{"formula": "C8H8BrNO2", "sg": "#4", "case": "at 4 gigapascals", "xc": "rVV10", "remark": "doubtful: the cell isn't fully relaxed", "frequency of the lowest Γ-point optical mode (negative values denote imaginary frequencies) [cm^-1]": 42.85}
{"formula": "FeCuGa2", "sg": "#123", "case": "[001] axis strained uniaxially by +2.4%", "xc": "PBEsol+DMFT", "calculated E_g [eV]": 0.0}
{"formula": "In2SeS", "sg": "#187", "case": "ε_biax = -1% in the (0001) plane", "xc": "r2SCAN+D3(BJ)", "lattice strain Δd/d_0 of the (0001) planes [%]": 0.685}
{"formula": "TiMnIrRu", "sg": "#216", "xc": "PBEsol", "volume per atom [Å³ per atom]": 14}
{"formula": "PdCu2Al3", "sg": "#123", "xc": "LDA", "N(E) within ~0.2 eV of E_F [states/eV per atom]": 0.244}
{"formula": "zinc-blende SiSn", "case": "ε_biax = +0.75% in the (111) plane", "xc": "SCAN0", "calculated direct band gap [eV]": 2.163, "energy difference ΔE with respect to the unstrained lattice [meV per atom]": 1.568, "average in-plane stress (tensile positive) [GPa]": 1.252}
{"formula": "Ba3FeSn2O9", "sg": "P-3m1", "case": "at 2.5 GPa", "xc": "AM05", "volume per atom [Å³ per atom]": 13}
{"formula": "KTlCl2", "sg": "R-3m", "xc": "PBEsol", "Voigt–Reuss–Hill shear modulus [GPa]": 8.83, "VRH-averaged elastic modulus E [GPa]": 23.23, "elastic stiffness c11 [GPa]": 31.86, "elastic stiffness c12 [GPa]": 12.37, "elastic stiffness c13 [GPa]": 17.88}
{"formula": "Mn4Co3Fe", "sg": "#123", "xc": "LDA", "E_f [eV per atom]": 0.1}
{"formula": "CoPt4", "sg": "#139", "case": "ε_biax = +0.8% in the (001) plane", "xc": "MACE-MPA-0 (machine-learned potential)", "energy difference ΔE with respect to the unstrained lattice [meV per atom]": 1.585, "average in-plane stress (tensile positive) [GPa]": 2.075}
{"formula": "Eu2CN2O2", "sg": "P-3m1", "xc": "TM", "N(E) within ~0.2 eV of E_F [states/eV per atom]": 1.188, "DOS spin polarization near E_F [%]": 100, "maximum local spin moment [Bohr magnetons]": 5.945}
{"formula": "Ni5GaSe2", "sg": "#139", "case": "(001) biaxial strain, ε_∥ = -3%, ε_⊥ = 0", "xc": "r2SCAN+rVV10", "average nearest-neighbor distance [Å]": 2.326, "shortest center-to-vertex distance in the Ga coordination polyhedron [Å]": 2.434, "distance from gallium to the furthest atom in its first coordination sphere [Å]": 2.497}
{"formula": "BaHg2P2", "sg": "#164", "xc": "r2SCAN", "N(E) within ~0.2 eV of E_F [states/eV per atom]": 0.053}
{"formula": "MnCu2TeO6", "sg": "R3", "case": "-0.75% biaxial strain in the (0001) plane", "xc": "HSE06", "magnetic moment [μB per atom]": 0.3}
{"formula": "Sc6Mn3AlGa2C3", "sg": "#12", "case": "[100] axis strained uniaxially by -2.4%", "xc": "MS-PBEl", "N(E) within ~0.4 eV of E_F [states/eV per atom]": 0.356}
{"formula": "La6Co2Pd", "sg": "P-31m", "xc": "SOGGA", "N(E) within ~0.2 eV of E_F [states/eV per atom]": 1.099}
{"formula": "Ag5Al2", "sg": "#139", "case": "at 2.5 gigapascals", "xc": "r2SCAN", "N(E) within ~0.2 eV of E_F [states/eV per atom]": 0.218}
{"formula": "Ti2InGa", "sg": "#123", "xc": "PBEsol", "bulk modulus K [GPa]": 117}
{"formula": "Al2Se3 (aluminium selenide)", "sg": "#33", "case": "at 6 gigapascals", "observed": "Al2Se3 (wurtzite, P63mc) at ambient pressure: band gap = 3.1 eV (298 K)", "xc": "HLE17", "calculated direct band gap [eV]": 1.608}
{"formula": "VGaO3", "sg": "P63/mmc", "xc": "PBEsol+DMFT", "largest screened d-shell local moment in the paramagnetic phase [Bohr magnetons]": 1.965, "maximum instantaneous local moment of a d shell [Bohr magnetons]": 2.140}
{"formula": "rock-salt YSe", "sg": "Fm-3m", "case": "+1.6% uniaxial strain along [001]", "xc": "LDA", "N(E) within ~0.2 eV of E_F [states/eV per atom]": 0.485, "avg. Fermi velocity v_F [10⁵ m/s]": 8.499, "energy difference ΔE with respect to the unstrained lattice [meV per atom]": 3.769, "uniaxial normal stress (compression negative) [GPa]": 3.302}
{"formula": "Rb3RhClF5", "sg": "#8", "xc": "HSE06", "remark": "doubtful", "electron band mass [m_0]": 4.28}
{"formula": "Ta2P", "sg": "#140", "xc": "SCAN", "N(E) within ~0.2 eV of E_F [states/eV per atom]": 0.644}
{"formula": "Pt3CuGe6", "sg": "#166", "case": "[0001] axis strained uniaxially by +1%", "xc": "r2SCAN", "volume per atom [Å³ per atom]": 18}